1. an O vacancy with added H near the interface of SiO2 on the polar faces of GaN, 1.2 Å into the amorphous SiO2 from interface 1, the Ga face, (0001), of GaN against SiO2: HISS (remark: one site in one model; the passivant doesn't stay bonded at the defect; includes a wider rearrangement of the stack; the same calculation in HSE06 missed its lab check) (+3/+1) charge transition level above the VBM of GaN 2.03 eV
2. V_N + H near the Al₂O₃/GaN(0001) interface, in the GaN, 0.9 Å away from interface 2 with Al₂O₃, nitrogen face (0001̄): HSE06 (remark: one site in one model; a metastable level; this method missed its lab check) (+1/0) charge transition level above the VBM of GaN 2.38 eV